Simulation summary

| Crystal | Symmetry | System | Method | Remark | Result |
|---|---|---|---|---|---|
| amorphous In-Zn oxide (In:Zn = 1:5) | - | Zn atom (neighbours O at 1.95, 1.98 and 2.05 Å; H at 1.57 Å; nearest metal Zn at 2.63 Å; 1.57 Å from the defect) at an O vacancy with one H 2.2 Å away (charge -1; as H on metal; the missing O was bonded to 4 Zn; the metals nearest to the vacant site are Zn at 1.6 Å, Zn at 1.6 Å, Zn at 1.9 Å, Zn at 2.3 Å and Zn at 3.4 Å) | HSE06 on r2SCAN geometries | such values missed their lab check; a learned potential made the glass; it may ionize in a larger cell; metals trap two of the electrons, and in HSE06 such forms are almost never as stable as charge +1 | ⁶⁷Zn quadrupolar coupling constant C_Q 24.3 MHz; asymmetry ηQ of the quadrupole coupling tensor 0.37 |
| Ru(0001) with 1 ML of H in fcc sites | - | Hf atom (in a molecule with no bond to the surface; bonded to 3 N and 5 C) of intact adsorbed HfCp(NMe2)3, coverage 0.99 per nm² | r2SCAN ΔSCF on r2SCAN+rVV10 geometries | not checked against measurements; at best metastable, as a reacted form is lower; a charge-transfer final state, so the main line may lie higher; less sure for a transition metal in a compound | core-level Hf 4f7/2 binding-energy shift (relative to Hf bonded to 3 N and 5 C in gaseous HfCp(NMe2)3, after adding the adsorbate-free surface's work function) -0.28 eV; final-state (screening) part of the Hf 4f7/2 shift (relative to Hf bonded to 3 N and 5 C in gaseous HfCp(NMe2)3, after adding the adsorbate-free surface's work function) -1.17 eV |
| diamond cubic Si | Fd-3m, #227 | complex formed by zinc at a substitutional site and sulfur at a substitutional site, charge +1, spin 1/2, about Cs symmetry, nucleus: Si with 3 Si at 2.33 to 2.35 Å and 1 Zn at 2.34 Å, 3.97 Å from the atom with the most spin | DD-PBE0 on HSE06 geometries | probably depends on the cell's size | atomic spin population (Voronoi partitioning) 0.008 electrons |
| AlAs | F-43m, #216 | Al-site Fe at the 90° As-core Shockley partial, Burgers vector 1/6⟨112⟩, line along ⟨110⟩, glide plane (111), core structure: glide set, with the double-period reconstruction, one defect per 16.1 Å of line | r²SCAN | - | shortest bond length of Fe at the dislocation core in the -1 charge state 2.46 angstrom; Loewdin partial charge of the iron atom at the dislocation core, for overall defect charge -1 0.97 e; Hirshfeld moment on the Fe atom at the dislocation core (q = -1) 3.37 μ_B; lowest-energy site to core center distance (q = -1) 0.8 angstrom; ΔV/V (Voronoi) of its most favorable site in the clean core (q = -1) 2.6 % |
| amorphous Ga-Zn mixed oxide with a molar Ga-to-Zn ratio of 1:1 | - | O atom (neighbours Ga at 1.79 Å (which has 4 O), Zn at 1.96 Å (4 O), Zn at 1.99 Å (4 O)), defect-free, quenched sample 4 | r2SCAN ΔSCF | not checked against measurements; a learned potential made the glass | O 1s chemical shift in binding energy, referenced to the average of all O sites in the defect-free film -0.56 eV |
| amorphous SiO2 with an areal fluorine density of 4.1 atoms/nm² | - | etch step (*O)3SiF + COF2(g) → (*O)2SiF2 + *OCOF (COF2 breaking the Si-O back bond), at the Si that starts bonded to F at 1.56, O at 1.61, O at 1.62 and O at 1.64 Å, whose 1.64 Å bond breaks, 1.45 nm² cell | transition-state theory on RPBE//r2SCAN+rVV10 | r2SCAN+rVV10 missed its lab check on barriers; one patch of a glass that a learned potential made; one site of one small amorphous model; the surface is metastable, as it has a lower form | log10(r/s⁻¹) for barrier crossing per vacant site from the gas at 1 Torr and 25 °C -39.0; log10(r/s⁻¹) for barrier crossing per vacant site from the gas at 1 Torr and 250 °C -22.0; log10(r/s⁻¹) for barrier crossing per vacant site from the gas at 1 Torr and 600 °C -12.8 |
| bulk CoCl2 | R-3m | etch reaction CoCl2(s) + 2 HNMe2(g) → Co(NMe2)2(g) + 2 HCl(g) | rev-vdW-DF2//r2SCAN+rVV10 | only r2SCAN+rVV10 has a lab check's verdict | total reaction energy per atom removed 3.54 eV |
| cyclo[C(CH3)N(CH3)SiHN(CH3)] adsorbed on Ni/Si-terminated NiSi(010) (axes b < a < c) | - | - | rev-vdW-DF2 | - | closest C(ads)–Ni(surf) contact 2.11 angstrom; closest C(ads)–Si(surf) contact 2.38 angstrom; closest N(ads)–Si(surf) contact 1.86 angstrom; closest Si(ads)–Ni(surf) contact 2.26 angstrom; shortest adsorbate-surface Si-Si bond length 2.80 angstrom; C–C bond length in the adsorbate 1.51 angstrom |
| amorphous InGaZnO4 of low density (5.53 g/cm³) | - | O atom (neighbours In at 2.01 Å (which has 5 O), In at 2.08 Å (5 O), In at 2.59 Å (6 O)), defect-free, quenched sample 4, 1 eV broadening, energy scale calibrated to ZnO's measured peak | LAK with a full core hole on r2SCAN geometries | not checked against measurements; a learned potential made the glass | X-ray absorption cross-section σ at O K-edge peak 1 of 5 0.87 Mb; absolute height of the 2nd of 5 peaks in the oxygen K-edge absorption spectrum 0.56 Mb; photoabsorption cross-section σ at the 3rd of 5 O K-edge peaks 0.64 Mb; O K-edge XAS intensity at the top of peak 4 of 5 (as a cross section) 0.43 Mb; O K-edge XAS intensity at the top of peak 5 of 5 (as a cross section) 0.42 Mb |
| the reaction CH3NC(CH3)O* → CH3C(O)NCH2* + H* on Cu(111) | - | - | harmonic transition-state theory on RPBE//rev-vdW-DF2 | - | log₁₀ of the forward rate constant kf (s⁻¹) at 200 °C -3.5; log₁₀ of the forward rate constant kf (s⁻¹) at 300 °C -0.7; log₁₀ of the forward rate constant kf (s⁻¹) at 400 °C 1.3; log10 of the reverse reaction rate per site in s⁻¹ at unit coverages and 300 °C 7.9 |
| (CH3)3CNH2 adsorbed on Ir(111) precovered with hexafluoroacetylacetonate at 1.9 per nm² | - | 1.61 nm² cell, hfac: hexafluoroacetylacetonate | r2SCAN+rVV10//rev-vdW-DF2 | the same calculation in rev-vdW-DF2 missed its lab check on clean surfaces; the clean surface's cell may differ in width | adsorption energy penalty vs. the clean surface (positive = weaker binding) -0.54 eV |
| ferroelectric orthorhombic HfO2 | - | indium-for-hafnium substitution, charge +1, spin 1, about C1 symmetry, nucleus: O with 3 Hf at 2.06 to 2.15 Å, 2.73 Å from the atom with the most spin | HSE06 | a lower, rearranged state exists; the electron may be partly the host's own | isotropic ¹⁷O HFCC -3.10 MHz; anisotropic ¹⁷O hyperfine coupling constant b (A∥ = a + 2b) -3.88 MHz; ¹⁷O nuclear quadrupole coupling e²Qq/h 1.07 MHz; asymmetry of the EFG tensor 0.59; atomic spin population (Voronoi partitioning) 0.043 electrons; s contribution to the site's PAW-sphere spin magnetisation 0.001 electrons |
| amorphous In-Ga mixed oxide with a molar In-to-Ga ratio of 2:1 | - | O atom (bonded to 3 In and 1 Ga; 3.48 Å from the defect) at interstitial H (charge -1; as H on metal; nearest metals In at 1.8 Å, In at 2.0 Å, Ga at 2.7 Å, In at 3.5 Å and In at 3.6 Å) | HSE06 on r2SCAN geometries | such values missed their lab check; a learned potential made the glass; usually not the lowest form at this charge; includes a lasting rearrangement of the glass | electric quadrupole coupling constant C_Q of the O-17 nucleus 3.18 MHz |
| non-crystalline In–Ga–Zn oxide with [In]:[Ga]:[Zn] = 1:2:1 | - | Zn atom (bonded to 5 O; 3.62 Å from the defect) at an O vacancy (charge 0; the missing O was bonded to 1 In and 2 Ga; nearest metals Ga at 1.6 Å, Ga at 1.6 Å, In at 2.9 Å, Ga at 3.1 Å and Zn at 3.1 Å) | LAK on r2SCAN geometries | such values missed their lab check; a learned potential made the glass | ⁶⁷Zn quadrupolar coupling constant C_Q -22.6 MHz |
| monoanion [GeF2(OH)]⁻ in water solution | - | trigonal pyramidal, singlet | ωB97M-V/SMD//B3LYP-D4 with no outer waters | - | WBI_min(Ge–F) 0.54; largest Ge–F Wiberg bond order 0.55; Ge-OH bond order (Wiberg) 0.72 |
| non-crystalline In–Ga–Zn oxide with [In]:[Ga]:[Zn] = 3:1:1 | - | O atom (of a hydroxyl; neighbours Ga at 1.92 Å (which has 6 O), Zn at 2.03 Å (5 O), In at 2.59 Å (6 O); H at 0.984 Å; 0.98 Å from the defect) at interstitial H (charge +1; as a hydroxyl; nearest metals Ga at 2.4 Å, Zn at 2.4 Å, Zn at 2.7 Å, In at 3.0 Å and In at 3.2 Å) | r2SCAN with a full core hole | such values missed their lab check; a learned potential made the glass | O K-edge XAS onset shift vs. the same atom in the defect-free structure 1.93 eV; change in oxygen K-edge X-ray absorption centroid energy from that of the same atom without the defect 0.90 eV |
| amorphous In-Zn mixed oxide with a molar In-to-Zn ratio of 5:1 | - | O atom (bonded to 2 In and 2 Zn; 2.60 Å from the defect) at an O vacancy holding one H (charge +1; as H on metal; the missing O was bonded to 3 In and 1 Zn; nearest metals In at 1.8 Å, In at 2.0 Å, Zn at 2.2 Å, In at 2.4 Å and In at 3.4 Å) | HSE06 on r2SCAN geometries | such values missed their lab check; a learned potential made the glass; includes a lasting rearrangement of the glass | electric quadrupole coupling constant C_Q of the O-17 nucleus -2.64 MHz |
| amorphous Si3N4 with NH2 and NH (rearranged configuration) | - | recoil ejection of Si(NH2) from the surface, kick along the outward normal to the group Si(NH2) as a whole, which has 3 Si-N bonds to the surface and whose Si lies 2.25 Å below the highest atom, 1.16 nm² cell at 0 K, one trajectory after a recoil of 15.18 eV, the departing fragment being the kicked atoms with any ligands that hung on them, less any that have broken away | r2SCAN molecular dynamics | a learned potential made the glass | magnetic moment within the departing fragment's atomic spheres at 132.42 fs 0.34 μ_B; magnetic moment within the departing fragment's atomic spheres at 186.79 fs 0.13 μ_B |
| a single C adatom on bare RuAl(110) | - | - | rev-vdW-DF2 | - | minimum adatom–Ru distance at the TS of the lowest-barrier hop 1.76 angstrom; hTS of the easiest hop (zero at the clean surface's outermost atom) 1.30 angstrom; q_Bader(TS), lowest-barrier hop -0.99 e; absolute value of the Hirshfeld-projected spin moment on the adatom, easiest-hop TS 0.00 μ_B |
| non-crystalline In–Ga–Zn oxide with [In]:[Ga]:[Zn] = 1:4:1 | - | In atom (bonded to 6 O; 3.80 Å from the defect) at an O vacancy holding one H (charge +1; as H on metal; the missing O was bonded to 1 In, 2 Ga and 1 Zn; nearest metals Ga at 1.8 Å, In at 2.3 Å, Ga at 2.8 Å, Zn at 2.9 Å and Zn at 3.2 Å) | LAK on r2SCAN geometries | such values missed their lab check, which had only other elements; a learned potential made the glass | ¹¹⁵In C_Q 194 MHz |
| gaseous W(CO)(N2) | - | name: carbonyl(dinitrogen)tungsten | binary-encounter-Bethe (BEB) theory on G0W0 levels//ωB97X-D3(BJ) | not checked against measurements; a ground state's spin is unsure | electron-impact TICS at 50 eV 13.5 Å²; electron-impact TICS at 70 eV 14.0 Å²; electron-impact TICS at 100 eV 13.5 Å²; electron-impact TICS at 200 eV 10.8 Å²; electron-impact TICS at 500 eV 6.40 Å²; electron-impact TICS at 1000 eV 3.90 Å² |
| ZrC | Fm-3m | Mg migration by the vacancy mechanism, on Zr's site, paired with a vacancy of Zr | RPBE on r2SCAN geometries | the same calculation in r2SCAN missed its lab check; a lower path may be missing | activation energy of diffusion at a fixed vacancy concentration 3.52 eV |
| HfSiO4 | I41/amd | Ge on Hf's site, charge +1, spin 1/2, about C1 symmetry, nucleus: Ge with 6 O at 1.89 to 2.01 Å, part of the defect, 2.91 Å from the atom with the most spin | HSE06 | the sign means little, as η is near 1 | e²qQ/h of ⁷³Ge -24.9 MHz; asymmetry of the EFG tensor 0.91 |
| a Si dangling bond (backed by one Ge, one O and one Si) near the interface of SiO2 on Si0.5Ge0.5(001) strained to Si | - | 0.7 Å into the Si0.5Ge0.5 from interface 2, total charge 0, reaction: Si• + HF → Si-F + H | HISS | one path at one site in one model; the released atom ends up bonded, not free; an end point may not be fully relaxed; the path dips below its end; not checked against measurements | final-state energy on the reaction path, measured from the unreacted neutral dangling bond and isolated HF -0.42 eV |